hexagonal Au₅Zr (P6̄2m) was studied in r²SCAN, where its density of states at the Fermi level equals 0.64 per eV per atom.

RbNaAgBi (P21/m) was studied in r2SCAN+rVV10 shifted to the HSE06 gap, where its computed offset of the absorption onset above the band gap equals 0.31 eV, its photon energy hν at the 10 per micron onset of direct absorption equals 1.83 eV, its α_direct at λ = 589 nm equals 24 per μm and its maximum theoretical PV efficiency for a 0.5-micrometer-thick absorber (direct absorption only) equals 24.0 %.

Within r²SCAN, monoclinic Zr₃Cu₂Na₂S₈ (C2/m) is found to have a mean Bader charge on sodium atoms of 0.89 e, a mean Bader charge on copper atoms of 0.41 e, a mean Bader charge on zirconium atoms of 2.17 e and a mean Bader charge on sulfur atoms of -1.14 e.

rhombohedral Sn₂Mg₂Ca₂Ba (R3̄m) was studied in r²SCAN, where its computed energy gap including spin-orbit interaction equals 0.00 eV.